transition-state theory on r2SCAN+rVV10 (no better than guessing on published processes) gives the initial uptake of tetrakis(dimethylamido)titanium with no inhibitor on bare Co(0001) surface relative to amorphous SiO₂ with 4.1 OH nm⁻² (at 10 Pa precursor) (remark: this method missed its lab check on sticking probabilities; first steps on ideal surfaces, not a film's selectivity; one patch of a glass that a learned potential made; the slab has a lower form; this approach missed its lab check on selectivity; uptake on Co(0001) may be too high; uptake on SiO2 may be too high) an orders of magnitude by which uptake on Co(0001) is faster than on SiO₂ at 150 °C of 0.0, an orders of magnitude by which uptake on Co(0001) is faster than on SiO₂ at 250 °C of 0.0 and an orders of magnitude by which uptake on Co(0001) is faster than on SiO₂ at 350 °C of 0.6.